Simulation summary

| crystal | system | method | remark | result |
|---|---|---|---|---|
| substrate-free ZrO2 film with a thickness of 8 cation layers, cut parallel to the (101) plane of the polar Pca21 crystal | polar axis c, with 1 × (Cl⁻ added on the positive face and H⁺ added on the negative face) per 37 Å² cell | r2SCAN+rVV10 | not checked against measurements | surface energy (mean of both faces, relative to the crystal and free HCl at 0 K) 1.31 J/m^2; E_form from bulk monoclinic P21/c and free molecular HCl at 0 K 412.7 meV per cation; E(parent bulk) − E(monoclinic P21/c bulk) 34.8 meV per cation; E_ads per charge pair put on the faces of the bare film by taking up HCl (negative if favourable) -3.874 eV |
| unsupported 6-cation-layer HfO2 (101) slab cleaved from the tetragonal P42/nmc phase | indexed on a 3.6 × 3.6 × 5.2 Å cell, bare | one-shot HSE06 on r2SCAN+rVV10 orbitals and geometries | not checked against measurements | surface energy (mean of both faces) 1.20 J/m^2; energy with respect to the bulk monoclinic (P21/c) phase 434.7 meV per cation; E(parent bulk) − E(monoclinic P21/c bulk) 155.5 meV per cation |
| a free-standing (010) film of 6 cation layers cut from monoclinic (P21/c) Hf0.5Zr0.5O2 | Hf and Zr in alternate planes, with 1 × (O replaced by NH) on each face per 27 Å² cell | HSE06 on r2SCAN+rVV10 geometries | not checked against measurements | surface energy (mean of both faces, relative to the crystal and free NH3 and H2O at 0 K) 2.01 J/m^2; energy with respect to the bulk monoclinic (P21/c) phase and isolated NH3 and H2O molecules at 0 K 556.5 meV per cation; reaction energy ΔE per replacement of O with NH on the pristine film, consuming NH3 and releasing H2O (negative if favourable) 1.093 eV |